Calculated properties

ZnInGaO4 (IGZO) (space group #160), Sr dopant on a Zn site (SrZn), ordered model, neutral, 1e20 defects/cm³ by r2SCAN + T-matrix and Boltzmann transport (remark: this method missed its lab check; the real, disordered material conducts heat much less well) => mean phonon relaxation rate due to defect scattering at 0.5 THz 0.22 ns⁻¹, mean phonon relaxation rate due to defect scattering at 1 THz 5.4 ns⁻¹, mean phonon relaxation rate due to defect scattering at 1.5 THz 84 ns⁻¹, mean phonon relaxation rate due to defect scattering at 2 THz 190 ns⁻¹, mean phonon relaxation rate due to defect scattering at 3 THz 68 ns⁻¹, mean phonon relaxation rate due to defect scattering at 4 THz 44 ns⁻¹